When Bi on Si's site in 4H-SiC (space group P63mc) (on the 2b site with 4 C neighbours at a mean 1.89 Å) is calculated with DD-RSH-CAM (remark: a lower state may be missing; a further charge may be stable; this method missed its lab check), the maximum stable charge state is 1 e and the lowest stable charge state q is 0.00 e.